DFT results

r2SCAN+rVV10 gives Al8Pt4IrCo [C2/m] a density of states within about 0.4 eV of the Fermi energy of 0.173 states/eV per atom.

optB88-vdW gives Sn2Mg6Sr [P4/mmm] a density of states within about 0.4 eV of the Fermi energy of 0.376 states/eV per atom.

r²SCAN gives VNbCSn [P-6m2] a density of states within about 0.4 eV of the Fermi energy of 0.624 states/eV per atom.

LDA predicts that neutral oxygen in an interstitial position in Sc6AsP2Sb3 [C2/m] (periodic cell with 36 atoms) has a density of states within about 0.4 eV of the Fermi energy of 0.294 states/eV per atom.

HSE06 predicts that Rh5NiIn6 [P2/m] has a density of states within about 0.4 eV of the Fermi energy of 0.287 states/eV per atom.

LDA gives a silver substitutional on nickel in Al4NiPt2Ru [I4/mmm] (1 in every 4 substituted) a density of states within about 0.4 eV of the Fermi energy of 0.340 states/eV per atom.

r2SCAN+rVV10 gives Ba4Mg2RhCu [P-6m2] a density of states within about 0.4 eV of the Fermi energy of 0.827 states/eV per atom.

AM05 predicts that CrW4Ta3 [P4/mmm] has a density of states within about 0.4 eV of the Fermi energy of 0.579 states/eV per atom.

r2SCAN+SOC gives the neutral nitrogen self-interstitial in TaBa5N4F2 [Amm2] (periodic cell with 36 atoms) a density of states within about 0.4 eV of the Fermi energy of 0.000 states/eV per atom.

r²SCAN gives a zinc substitutional on magnesium in IrMgP [Pnma] (1 in every 8 substituted) a density of states within about 0.4 eV of the Fermi energy of 0.292 states/eV per atom.

HSE06 predicts that a neutral oxygen-site vacancy in Sn3Y4La2O2 [I4/mmm] (periodic cell with 33 atoms) (remark: doubtful: the average over energy may be far from the value at the Fermi level itself, and can even change the other way) has a density of states within about 0.4 eV of the Fermi energy of 0.518 states/eV per atom.

LDA predicts that Al10Nb3Ti3 [Cmmm] has a density of states within about 0.4 eV of the Fermi energy of 0.557 states/eV per atom.

PBEsol gives a neutral Ir interstitial in IrGe4 [C2/c] (30-atom cell) a density of states within about 0.4 eV of the Fermi energy of 0.269 states/eV per atom.

WC predicts that Zr3N2 [R-3c] has a density of states within about 0.4 eV of the Fermi energy of 0.499 states/eV per atom.

PBEsol gives ordered Sn0.5Ge0.5 [R-3m] a density of states within about 0.4 eV of the Fermi energy of 0.134 states/eV per atom.

r²SCAN gives a mercury substitutional on indium (site 1 of 5) in SnIn12Ca3 [P4/mmm] (1 in every 24 substituted) a density of states within about 0.4 eV of the Fermi energy of 0.444 states/eV per atom.

HSE06 gives a gold substitutional on zinc in Zn4Pd4Ba3 [I-42m] (1 in every 12 substituted) a density of states within about 0.4 eV of the Fermi energy of 0.476 states/eV per atom.

HSE03 predicts that a silver substitutional on aluminum in AlPt3 [P4/mbm] (1 in every 8 substituted) has a density of states within about 0.4 eV of the Fermi energy of 0.503 states/eV per atom.

PBEsol predicts that a neutral gold-site vacancy (site 3 of 3) in Au5Hf [C2/m] (periodic cell with 36 atoms) has a density of states within about 0.4 eV of the Fermi energy of 0.447 states/eV per atom.

vdW-DF3-opt2 predicts that a neutral zirconium-site vacancy in SnCuZr [P6_3mc] (periodic cell with 36 atoms) has a density of states within about 0.4 eV of the Fermi energy of 0.404 states/eV per atom.

HSE06+D3(BJ) gives ordered Zr0.5Ti0.5Te2 [P2/m] (remark: doubtful) a density of states within about 0.4 eV of the Fermi energy of 0.233 states/eV per atom.

HSE06 predicts that a neutral Rh-on-In antisite in IrRhIn2 [P4/mmm] (32-atom cell) has a density of states within about 0.4 eV of the Fermi energy of 0.362 states/eV per atom.

PBEsol gives a neutral ruthenium-site vacancy (next to 6 Ru and 8 Ti) in Al3Ru8Ti5 [P2/m] (periodic cell with 32 atoms) a density of states within about 0.4 eV of the Fermi energy of 0.518 states/eV per atom.

SCAN+rVV10 gives Sc4As3Te [Cmmm] a density of states within about 0.4 eV of the Fermi energy of 0.287 states/eV per atom.